Calculated properties

Compound  Space group  Case  Functional  Remark  Result
MoSn2Se2Te4  P3m1, trigonal  -  rev-vdW-DF2  -  ΔEf -0.1 eV atom⁻¹
HgFeLa2O6  R-3, rhombohedral  on the lattice of La2FeZnO6  HSE06  doubtful: the run may have ended in a false, metastable or unconverged electronic or spin state  magnetic moment per atom 0.2 Bohr magnetons per atom
AlCoRhMn  P-43m, cubic  -  GGA-PBEsol  -  magnetic moment per atom 1.1 Bohr magnetons per atom
thortveitite-type Mg2As2O7  -  +2% uniaxial strain along [010], other dimensions held  r²SCAN  -  hole effective mass mh* harmonically averaged over directions 1.454 mₑ; median optical transition energy 11.05 eV; strain energy per atom 2.166 meV/atom; uniaxial stress (+ tensile, − compressive) 3.362 GPa